Computed values

Substitutional Sb on the In site (Sb_In) in B1 InN (1 out of 16) was studied in PET-MAD-S 1.6 (machine-learned potential), where its ΔE_sub equals 0.97 eV.
The (10-10) surface of WMo2 [P-3m1] (3.8 Å film) was studied in r2SCAN meta-GGA (remark: doubtful: it includes the strain energy of another functional's geometry), where its surface energy per unit area equals 3.21 J/m2.